DFT results

Compound & System & Method & Remark & Result \\
\hline
V_O defect in amorphous In-Ga oxide, In/Ga = 1/5 & mean over samples & DD-PBE0 + transition-state theory with r2SCAN prefactors & a learned potential made the glass; not checked against measurements & log10 of the defect diffusion coefficient in cm²/s for charge state +2 at 100 °C -22.6; log10 of the defect diffusion coefficient in cm²/s for charge state +2 at 200 °C -18.1; log10 of the defect diffusion coefficient in cm²/s for charge state +2 at 300 °C -15.2; log10 of the defect diffusion coefficient in cm²/s for charge state +2 at 400 °C -13.2 \\
H interstitial in an amorphous Ga-Zn mixed oxide (Ga:Zn = 5:1 by moles of metal) & 174-atom sample no. 3 & DD-PBE0 + transition-state theory with r2SCAN prefactors & a learned potential made the glass; the activation energy is too high, to judge by measurements & base-10 logarithm of the defect diffusivity in cm²/s at 100 °C, Fermi energy at the conduction band edge, with trapping at charge -1 -30.7; base-10 logarithm of the defect diffusivity in cm²/s at 200 °C, Fermi energy at the conduction band edge, with trapping at charge -1 -24.3; base-10 logarithm of the defect diffusivity in cm²/s at 300 °C, Fermi energy at the conduction band edge, with trapping at charge -1 -20.3; base-10 logarithm of the defect diffusivity in cm²/s at 400 °C, Fermi energy at the conduction band edge, with trapping at charge -1 -17.4 \\
interstitial H in amorphous InGaZnO4 of low density (4.75 g/cm³) & 168-atom sample no. 5 & HSE06 (relaxed in HSE06) + transition-state theory with r2SCAN prefactors & a learned potential made the glass; the activation energy is too high, to judge by measurements & log10 of the defect diffusion coefficient in cm²/s for charge state +1 at 100 °C -21.8; log10 of the defect diffusion coefficient in cm²/s for charge state +1 at 200 °C -17.4; log10 of the defect diffusion coefficient in cm²/s for charge state +1 at 300 °C -14.6; log10 of the defect diffusion coefficient in cm²/s for charge state +1 at 400 °C -12.6 \\
O-vacancy defect in a-In-Ga-Zn-O of metal composition In:Ga:Zn = 2:1:2 (atomic) & 161-atom sample no. 4 & DD-PBE0 + transition-state theory with r2SCAN prefactors & a learned potential made the glass; not checked against measurements; corrected for the glass's own relaxation & base-10 logarithm of the defect diffusivity in cm²/s at 100 °C, Fermi energy at the conduction band edge, with trapping at charge 0 -23.8; base-10 logarithm of the defect diffusivity in cm²/s at 200 °C, Fermi energy at the conduction band edge, with trapping at charge 0 -18.9; base-10 logarithm of the defect diffusivity in cm²/s at 300 °C, Fermi energy at the conduction band edge, with trapping at charge 0 -15.7; base-10 logarithm of the defect diffusivity in cm²/s at 400 °C, Fermi energy at the conduction band edge, with trapping at charge 0 -13.5 \\
V_O defect in amorphous Ga-Zn oxide, Ga/Zn = 1/5 & 150-atom sample no. 6 & r2SCAN + transition-state theory & a learned potential made the glass; not checked against measurements; corrected for the glass's own relaxation & base-10 logarithm of the defect diffusivity in cm²/s at 100 °C, Fermi energy at the conduction band edge, with trapping at charge 0 -18.2; base-10 logarithm of the defect diffusivity in cm²/s at 200 °C, Fermi energy at the conduction band edge, with trapping at charge 0 -14.7; base-10 logarithm of the defect diffusivity in cm²/s at 300 °C, Fermi energy at the conduction band edge, with trapping at charge 0 -12.4; base-10 logarithm of the defect diffusivity in cm²/s at 400 °C, Fermi energy at the conduction band edge, with trapping at charge 0 -10.8 \\
H at an interstitial site in amorphous In-Ga-Zn oxide (In:Ga:Zn = 1:4:1 at. ratio) & mean over samples & r2SCAN + transition-state theory & a learned potential made the glass; the activation energy is too high, to judge by measurements & base-10 logarithm of the defect diffusivity in cm²/s at 100 °C, Fermi energy at the conduction band edge, with trapping at charge -1 -19.8; base-10 logarithm of the defect diffusivity in cm²/s at 200 °C, Fermi energy at the conduction band edge, with trapping at charge -1 -15.9; base-10 logarithm of the defect diffusivity in cm²/s at 300 °C, Fermi energy at the conduction band edge, with trapping at charge -1 -13.3; base-10 logarithm of the defect diffusivity in cm²/s at 400 °C, Fermi energy at the conduction band edge, with trapping at charge -1 -11.5 \\
O-vacancy defect in a-In-Ga-Zn-O of metal composition In:Ga:Zn = 1:3:6 (atomic) & 154-atom sample no. 2 & HSE06 + transition-state theory with r2SCAN prefactors & a learned potential made the glass; not checked against measurements; corrected for the glass's own relaxation & log10 of the defect diffusion coefficient in cm²/s for charge state +2 at 100 °C -25.3; log10 of the defect diffusion coefficient in cm²/s for charge state +2 at 200 °C -20.1; log10 of the defect diffusion coefficient in cm²/s for charge state +2 at 300 °C -16.7; log10 of the defect diffusion coefficient in cm²/s for charge state +2 at 400 °C -14.4 \\
an O vacancy in amorphous In-Ga oxide (In:Ga = 1:2) & 180-atom sample no. 5 & DD-PBE0 + transition-state theory with r2SCAN prefactors & a learned potential made the glass; not checked against measurements; the highest saddle's energy is only estimated & log10 of the defect diffusion coefficient in cm²/s for charge state +2 at 100 °C -17.7; log10 of the defect diffusion coefficient in cm²/s for charge state +2 at 200 °C -14.4; log10 of the defect diffusion coefficient in cm²/s for charge state +2 at 300 °C -12.2; log10 of the defect diffusion coefficient in cm²/s for charge state +2 at 400 °C -10.6 \\
O-vacancy defect in a-In-Ga-Zn-O of metal composition In:Ga:Zn = 3:1:2 (atomic) & 168-atom sample no. 1 & HISS + transition-state theory with r2SCAN prefactors & a learned potential made the glass; not checked against measurements; corrected for the glass's own relaxation & log10 of the defect diffusion coefficient in cm²/s for charge state +2 at 100 °C -19.6; log10 of the defect diffusion coefficient in cm²/s for charge state +2 at 200 °C -15.5; log10 of the defect diffusion coefficient in cm²/s for charge state +2 at 300 °C -12.9; log10 of the defect diffusion coefficient in cm²/s for charge state +2 at 400 °C -11.1 \\
amorphous Ga2O3 containing an H_i defect & mean over samples & r2SCAN + transition-state theory & a learned potential made the glass; the activation energy is too high, to judge by measurements & base-10 logarithm of the defect diffusivity in cm²/s at 100 °C, Fermi energy at the conduction band edge, with trapping at charge -1 -18.7; base-10 logarithm of the defect diffusivity in cm²/s at 200 °C, Fermi energy at the conduction band edge, with trapping at charge -1 -15.1; base-10 logarithm of the defect diffusivity in cm²/s at 300 °C, Fermi energy at the conduction band edge, with trapping at charge -1 -12.7; base-10 logarithm of the defect diffusivity in cm²/s at 400 °C, Fermi energy at the conduction band edge, with trapping at charge -1 -11.1 \\
H interstitial in an amorphous Ga-Zn mixed oxide (Ga:Zn = 1:1 by moles of metal) & 162-atom sample no. 4 & DD-PBE0 + transition-state theory with r2SCAN prefactors & a learned potential made the glass; the activation energy is too high, to judge by measurements & log10 of the defect diffusion coefficient in cm²/s for charge state +1 at 100 °C -18.6; log10 of the defect diffusion coefficient in cm²/s for charge state +1 at 200 °C -14.9; log10 of the defect diffusion coefficient in cm²/s for charge state +1 at 300 °C -12.5; log10 of the defect diffusion coefficient in cm²/s for charge state +1 at 400 °C -10.9 \\
an O vacancy in amorphous In-Ga-Zn oxide (In:Ga:Zn = 2:3:1) & 174-atom sample no. 4 & HSE06 + transition-state theory with r2SCAN prefactors & a learned potential made the glass; not checked against measurements; corrected for the glass's own relaxation & base-10 logarithm of the defect diffusivity in cm²/s at 100 °C, Fermi energy at the conduction band edge, with trapping at charge 0 -17.1; base-10 logarithm of the defect diffusivity in cm²/s at 200 °C, Fermi energy at the conduction band edge, with trapping at charge 0 -13.7; base-10 logarithm of the defect diffusivity in cm²/s at 300 °C, Fermi energy at the conduction band edge, with trapping at charge 0 -11.4; base-10 logarithm of the defect diffusivity in cm²/s at 400 °C, Fermi energy at the conduction band edge, with trapping at charge 0 -9.8 \\
an O vacancy in amorphous Ga-Zn oxide (Ga:Zn = 1:2) & 156-atom sample no. 4 & r2SCAN + transition-state theory & a learned potential made the glass; not checked against measurements & base-10 logarithm of the defect diffusivity in cm²/s at 100 °C, Fermi energy at the conduction band edge, with trapping at charge 0 -25.3; base-10 logarithm of the defect diffusivity in cm²/s at 200 °C, Fermi energy at the conduction band edge, with trapping at charge 0 -19.7; base-10 logarithm of the defect diffusivity in cm²/s at 300 °C, Fermi energy at the conduction band edge, with trapping at charge 0 -16.1; base-10 logarithm of the defect diffusivity in cm²/s at 400 °C, Fermi energy at the conduction band edge, with trapping at charge 0 -13.7 \\
O-site vacancy in the amorphous phase of In2O3 & mean over samples & HSE06 + transition-state theory with r2SCAN prefactors & a learned potential made the glass; not checked against measurements & log10 of the defect diffusion coefficient in cm²/s for charge state +2 at 100 °C -16.6; log10 of the defect diffusion coefficient in cm²/s for charge state +2 at 200 °C -13.4; log10 of the defect diffusion coefficient in cm²/s for charge state +2 at 300 °C -11.3; log10 of the defect diffusion coefficient in cm²/s for charge state +2 at 400 °C -9.8 \\
an O vacancy in amorphous In-Ga-Zn oxide (In:Ga:Zn = 1:1:2) & mean over samples & HISS + transition-state theory with r2SCAN prefactors & a learned potential made the glass; not checked against measurements & base-10 logarithm of the defect diffusivity in cm²/s at 100 °C, Fermi energy at the conduction band edge, with trapping at charge 0 -26.6; base-10 logarithm of the defect diffusivity in cm²/s at 200 °C, Fermi energy at the conduction band edge, with trapping at charge 0 -21.0; base-10 logarithm of the defect diffusivity in cm²/s at 300 °C, Fermi energy at the conduction band edge, with trapping at charge 0 -17.4; base-10 logarithm of the defect diffusivity in cm²/s at 400 °C, Fermi energy at the conduction band edge, with trapping at charge 0 -14.8 \\
O-vacancy defect in a-In-Ga-Zn-O of metal composition In:Ga:Zn = 1:1:4 (atomic) & 156-atom sample no. 4 & DD-PBE0 + transition-state theory with r2SCAN prefactors & a learned potential made the glass; not checked against measurements & log10 of the defect diffusion coefficient in cm²/s for charge state +2 at 100 °C -21.7; log10 of the defect diffusion coefficient in cm²/s for charge state +2 at 200 °C -17.2; log10 of the defect diffusion coefficient in cm²/s for charge state +2 at 300 °C -14.2; log10 of the defect diffusion coefficient in cm²/s for charge state +2 at 400 °C -12.2 \\
H interstitial in an amorphous In-Ga mixed oxide (In:Ga = 2:1 by moles of metal) & 180-atom sample no. 6 & HSE06 (relaxed in HSE06) + transition-state theory with r2SCAN prefactors & a learned potential made the glass; the activation energy is too high, to judge by measurements & log10 of the defect diffusion coefficient in cm²/s for charge state +1 at 100 °C -20.1; log10 of the defect diffusion coefficient in cm²/s for charge state +1 at 200 °C -16.1; log10 of the defect diffusion coefficient in cm²/s for charge state +1 at 300 °C -13.5; log10 of the defect diffusion coefficient in cm²/s for charge state +1 at 400 °C -11.6 \\
interstitial H in amorphous In-Ga-Zn oxide (In:Ga:Zn = 2:2:1) & 168-atom sample no. 3 & DD-PBE0 + transition-state theory with r2SCAN prefactors & a learned potential made the glass; the activation energy is too high, to judge by measurements & log10 of the defect diffusion coefficient in cm²/s for charge state +1 at 100 °C -18.4; log10 of the defect diffusion coefficient in cm²/s for charge state +1 at 200 °C -14.9; log10 of the defect diffusion coefficient in cm²/s for charge state +1 at 300 °C -12.6; log10 of the defect diffusion coefficient in cm²/s for charge state +1 at 400 °C -11.0 \\
an O vacancy in amorphous In-Ga-Zn oxide (In:Ga:Zn = 1:2:1) & 171-atom sample no. 1 & DD-PBE0 + transition-state theory with r2SCAN prefactors & a learned potential made the glass; not checked against measurements & log10 of the defect diffusion coefficient in cm²/s for charge state +2 at 100 °C -21.9; log10 of the defect diffusion coefficient in cm²/s for charge state +2 at 200 °C -17.3; log10 of the defect diffusion coefficient in cm²/s for charge state +2 at 300 °C -14.4; log10 of the defect diffusion coefficient in cm²/s for charge state +2 at 400 °C -12.3 \\
O-vacancy defect in a-In-Ga-Zn-O of metal composition In:Ga:Zn = 3:2:1 (atomic) & 174-atom sample no. 2 & DD-PBE0 + transition-state theory with r2SCAN prefactors & a learned potential made the glass; not checked against measurements; the highest saddle's energy is only estimated; corrected for the glass's own relaxation & log10 of the defect diffusion coefficient in cm²/s for charge state +2 at 100 °C -20.1; log10 of the defect diffusion coefficient in cm²/s for charge state +2 at 200 °C -15.9; log10 of the defect diffusion coefficient in cm²/s for charge state +2 at 300 °C -13.2; log10 of the defect diffusion coefficient in cm²/s for charge state +2 at 400 °C -11.4 \\
H at an interstitial site in amorphous In-Ga-Zn oxide (In:Ga:Zn = 2:1:1 at. ratio) & 171-atom sample no. 2 & r2SCAN + transition-state theory & a learned potential made the glass; the activation energy is too high, to judge by measurements & log10 of the defect diffusion coefficient in cm²/s for charge state +1 at 100 °C -17.6; log10 of the defect diffusion coefficient in cm²/s for charge state +1 at 200 °C -14.2; log10 of the defect diffusion coefficient in cm²/s for charge state +1 at 300 °C -12.0; log10 of the defect diffusion coefficient in cm²/s for charge state +1 at 400 °C -10.5 \\
interstitial H in amorphous In-Zn oxide (In:Zn = 1:1) & 162-atom sample no. 2 & r2SCAN + transition-state theory & a learned potential made the glass; the activation energy is too high, to judge by measurements & log10 of the defect diffusion coefficient in cm²/s for charge state +1 at 100 °C -16.6; log10 of the defect diffusion coefficient in cm²/s for charge state +1 at 200 °C -13.6; log10 of the defect diffusion coefficient in cm²/s for charge state +1 at 300 °C -11.7; log10 of the defect diffusion coefficient in cm²/s for charge state +1 at 400 °C -10.4 \\
V_O defect in amorphous In-Zn oxide, In/Zn = 2/1 & 168-atom sample no. 7 & HSE06 (relaxed in HSE06) + transition-state theory with r2SCAN prefactors & a learned potential made the glass; not checked against measurements; corrected for the glass's own relaxation & log10 of the defect diffusion coefficient in cm²/s for charge state +2 at 100 °C -18.2; log10 of the defect diffusion coefficient in cm²/s for charge state +2 at 200 °C -14.7; log10 of the defect diffusion coefficient in cm²/s for charge state +2 at 300 °C -12.4; log10 of the defect diffusion coefficient in cm²/s for charge state +2 at 400 °C -10.8 \\
an O vacancy in amorphous In-Ga-Zn oxide (In:Ga:Zn = 1:3:2) & 168-atom sample no. 8 & r2SCAN + transition-state theory & a learned potential made the glass; not checked against measurements & base-10 logarithm of the defect diffusivity in cm²/s at 100 °C, Fermi energy at the conduction band edge, with trapping at charge 0 -22.2; base-10 logarithm of the defect diffusivity in cm²/s at 200 °C, Fermi energy at the conduction band edge, with trapping at charge 0 -17.9; base-10 logarithm of the defect diffusivity in cm²/s at 300 °C, Fermi energy at the conduction band edge, with trapping at charge 0 -15.1; base-10 logarithm of the defect diffusivity in cm²/s at 400 °C, Fermi energy at the conduction band edge, with trapping at charge 0 -13.1 \\